Simulation summary

Crystal  Space group  Functional  Remark  Volume [Å³ per atom]
WMoSSe3  P3m1  GFN1-xTB (tight binding)  doubtful: it relaxed to a cell whose proportions differ from the given one's by over 8%  19